Task: estimate the PBEsol result for Cr₂HfZrN₄ (space group R3m).
Answer: density of states within about 0.4 eV of the Fermi level 0.424 states/eV per atom, spin polarisation near the Fermi level 19.89 % and largest spin moment on one atom 2.144 μB

Task: estimate the GW (G₀W₀@PBE) result for Al substituting for Ga (site 1 of 2) in Ga2B3N5 (space group Cm) (1 in 6).
Answer: calculated widest gap near the Fermi level 4.084 eV and calculated gap between filled and empty levels 4.084 eV